First-principles data

We ran r²SCAN on an O atom (bonded to 2 In and 1 Ga; to 1 In and 1 Ga without the defect; 3.40 Å from the defect) at an O vacancy holding one H (charge -1; as H on metal; the missing O was bonded to 2 In, 1 Ga and 1 Zn; nearest metals Zn at 1.7 Å, Ga at 1.7 Å, In at 2.0 Å, In at 2.3 Å and Zn at 3.2 Å) in amorphous InGaZnO4 (cooled at 3 K/ps) (remark: such values missed their lab check; a learned potential made the glass; it may ionize in a larger cell; metals trap two of the electrons, and in HSE06 such forms are almost never as stable as charge +1) and found that its C_Q (e²qQ/h) of ¹⁷O is 4.57 MHz and its EFG tensor asymmetry is 0.43.

When an adatom of Cu on free-standing monolayer 1T-HfS2 is calculated with rev-vdW-DF2 (remark: depends on the cell's size; not checked against measurements), the binding energy of the free neutral atom to the sheet (positive if bound) is 2.58 eV.

When a surface Ru atom (bonded to 9 Ru, and to C and Si of the adsorbate; 0.1 Å above the adsorbate-free surface's top heavy atom) beside reacted SiMe3Cl (split into C3H9Si (on Ru) and Cl (on Ru)) on clean Ru(0001) (adsorbed at an areal density of 0.99/nm²) is calculated with RPBE ΔSCF on r2SCAN+rVV10 geometries (remark: its lab check passed, but had no case like this; other products may be lower), the Fermi-referenced Ru 3d5/2 XPS binding energy calibrated to a single measured peak is 279.74 eV and the EB(Ru 3d5/2) − EB(substrate Ru 3d5/2) is -0.25 eV.

We ran r2SCAN on r2SCAN+rVV10 geometries on a C atom (in a molecule with no bond to the surface; bonded to H, C and N; one of 2 alike) of intact adsorbed imidazole on amorphous SiO₂ surface at a coverage of 4.1 OH per nm² (adsorbed at an areal density of 0.69/nm²) (remark: one small patch, and a learned potential made the glass; the surface is metastable, as it has a lower form) and found that its C Bader charge (ground state) is 0.37 e, its Bader charge of C with the core hole (hole charge included) is -0.79 e, its Bader electrons gained by the adsorbate upon core-hole creation (overestimates the charge transfer) is 0.08 and its spread of initial-state C 1s binding-energy shifts over like sites (maximum minus minimum) is 0.29 eV.